Simulation summary

monoclinic (P21/c) Hf0.5Zr0.5O2 with La on 6.25% of the cation sites and Ta on 6.25% of the cation sites, stress-free, one quasi-random Hf14Zr14La2Ta2O64 cell by HSE (remark: not checked against measurements) -> direction-averaged optical permittivity 4.41
the gas-phase dissociative electron attachment e⁻ + Ge(O)H → GeH + O⁻ by ωB97M-V//ωB97X-D3(BJ) (remark: not checked against measurements) -> thermodynamic threshold energy at 0 K 2.95 eV